Computed values

Fe3Ni (I4/mmm) by GGA-PBEsol → a-axis lattice constant 3.461 Å, lattice parameter c 7.307 Å
Al2PAs (R-3m), (11-20) surface, 9.0 Å film by GGA-PBEsol → N(E) within ~0.2 eV of EF 0.156 states/eV per atom
Cd4HgS4Te (Cm) by r2SCAN+rVV10 → calculated band-gap energy 0.5 eV
FeCo2 (R3m), Mn substituting for Co (16-fold site), 1 in 16 by mBEEF → N(E) within ~0.4 eV of EF 0.656 states/eV per atom, spin polarization P close to the Fermi level -59.37 %, M_tot per cell 52.21 μB, largest local magnetic moment (spin contribution) 3.661 μB
CoZnSb (F-43m), neutral interstitial antimony (Sb_i), 24-atom host supercell, chemical potentials taken from the elemental phases by DFT-LDA (remark: doubtful: it includes the strain energy of another functional's geometry) → formation energy 1.0 eV
Pb2SnSe2Te (P-3m1), iodine dopant on a tellurium site (I_Te), substituted fraction x = 1/4 by DFT-LDA (remark: doubtful: it includes the strain energy of another functional's geometry) → energy of substitution -0.3 eV
ZrTiTe4 (P2/m), antimony dopant on a zirconium site (Sb_Zr), substituted fraction x = 1/4 by r2SCAN+rVV10+SOC (remark: doubtful: it includes the strain energy of another functional's geometry) → energy of substitution 3.1 eV
Fe6Co (I4/mmm) by r2SCAN meta-GGA → a-axis lattice constant 2.843 Å, lattice parameter c 20.08 Å, volumetric mass density 8.062 g cm⁻³, mean NN distance 2.460 Å, average distance between Fe and its 8 nearest neighbours 2.473 Å
2H-NbSe2, ruthenium dopant on a niobium site (Ru_Nb), substituted fraction x = 1/8 by HSE06+D3(BJ) (remark: doubtful: the average over energy may be far from the value at the Fermi level itself, and can even change the other way) → N(E) within ~0.4 eV of EF 0.128 states/eV per atom
Fe, (0001) film, about 8 Å thick, with Ag for the outermost Fe by HSE06 hybrid DFT → calculated band-gap energy 0.0 eV
Mg3BN3 (P4/mmm) by HSE06 hybrid DFT → formation energy -0.8 eV per atom
La5RuSn2 (Pbam), (010) facet, 18.7 Å thin film by GGA-PBEsol → work function Φ 2.9 eV
Ca2SnO4 (Pbam), Pb substituting for Sn, 1 in 4 by r2SCAN meta-GGA → energy of substitution 2.6 eV
HfTi3Se8 (P-3m1) by HSE06+D3(BJ) (remark: doubtful: it includes the strain energy of another functional's geometry) → energy relative to the composition-weighted average of HfSe2 and TiSe2 in their P-3m1 forms 13.54 meV/atom
Sr3Au3Al2 (P2_1/m), copper dopant on a gold site (Cu_Au) (8-fold site), substituted fraction x = 1/12 by r2SCAN+SOC (remark: doubtful: it includes the strain energy of another functional's geometry) → energy of substitution 1.7 eV
CaHg2 (P6/mmm), (11-20) facet, 9.8 Å thin film by GGA-PBEsol → γ_surf 0.9 J/m2